DFT results

Within r2SCAN meta-GGA, Na2YbMoO8P [Ibca] is found to have a net spin moment of 0.1 μB per atom.